{"compound": "Ni2BaSi2", "space_group": "No. 139", "method": "DFT (PBE)", "formation energy [eV atom⁻¹]": -0.50}
{"compound": "Ir12Lu11Sr", "space_group": "No. 123", "system": "(001)-oriented surface", "method": "r2SCAN meta-GGA", "surface energy γ [J/m^2]": 1.45}
{"compound": "SnS with 10^19.11 sodium dopant atoms per cubic centimetre, synthesized at 390 °C with the anion share set to 1", "method": "HSE (33% exact exchange) with charged-cell correction", "acceptor depth [eV]": 0.00140}
{"compound": "Cd2Ir4B3", "space_group": "No. 38", "method": "r2SCAN+rVV10", "V/N [Å³ per atom]": 13.2}